DFT results

Formula & Space group & Case & Theory & Remark & Surface energy [J/m2] \\
\hline
(101)-oriented Sr3Ca4 surface & #139 & 9.0 Å thick layer & SCAN+rVV10 & doubtful: it includes the strain energy of another functional's geometry & 0.51 \\
(100)-oriented La2OSe2 surface & #36 & 8.3 Å thick layer & SevenNet-l3i5 (machine-learned potential) & - & 0.74 \\
Hf3ZrCN2 & R3m & (11-20) surface, 4.8 Å film & MACE-MPA-0 (machine-learned potential) & - & 2.27 \\
NbPt & Pmma & (100) surface, 6.9 Å film & DFT-PBEsol & - & 2.45 \\
(11-20)-oriented AlGeP surface & #156 & 3.9 Å thick layer & DFT-PBEsol & - & 0.82 \\
AlB2P2As & I-4m2 & (100) surface, 6.9 Å film & SCAN & doubtful: it includes the strain energy of another functional's geometry & 1.25 \\
(100)-oriented Sr2Ca2SbBiO surface & #107 & 11.9 Å thick layer & DFT-PBEsol & - & 0.94 \\
(001)-oriented Ni8ZnSi2 surface & #71 & 10.6 Å thick layer & DFT-r2SCAN & - & 2.46 \\
(110)-oriented BaScCuTe3 surface & #11 & 7.6 Å thick layer & AM05 & doubtful: it includes the strain energy of another functional's geometry & 0.41 \\
(11-20)-oriented Cd4ZnS4Te surface & #160 & 8.3 Å thick layer & TM & doubtful: it includes the strain energy of another functional's geometry & 0.31 \\
Cu3Si (tricopper silicide) & #194 & (0001) face, 6.1 Å thick layer & DFT-HSE06 & doubtful: it includes the strain energy of another functional's geometry & 1.17 \\
(10-10)-oriented ScAuIn surface & #194 & 16.5 Å thick layer & DFT-HSE06 & doubtful: it includes the strain energy of another functional's geometry & 1.33 \\
(110)-oriented V2Pt3 surface & #139 & 5.7 Å thick layer & DFT-HSE06 & doubtful: it includes the strain energy of another functional's geometry & 2.73 \\
(100)-oriented U2Pd2In surface & #127 & 11.2 Å thick layer & DFT-PBEsol & - & 1.67 \\
(100)-oriented UPAs surface & #129 & 3.8 Å thick layer & DFT-r2SCAN & doubtful: it includes the strain energy of another functional's geometry & 1.19 \\
(11-20)-oriented ScVB4 surface & #191 & 9.1 Å thick layer & DFT-PBEsol & - & 3.58 \\